Calculated properties

When KAuBr2 (potassium gold bromide) in P63/mmc is calculated with MS0 (remark: doubtful), the hole mass (harmonic mean over directions) is 1.974 m_e.

When Ga2In5P7 (gallium indium phosphide) in Imm2 is calculated with DFT (LDA) (remark: doubtful: it includes the strain energy of another functional's geometry), the energy of formation is -0.26 eV/atom.

When ordered FeSn0.5Si1.5 in I4mm is calculated with DFT-r2SCAN, the calculated band gap is 0.00 eV.

When FePt3 in P4/mmm is calculated with DFT-PBEsol, the lattice constant a is 3.868 Å, the lattice constant c is 3.826 Å, the density is 18.59 g/cm³ and the mean distance to the nearest neighbour is 2.720 Å. Experimentally, FePt3 (isoferroplatinum, Pm-3m) has a density of 18.41 g/cm³ (calculated from X-ray cell).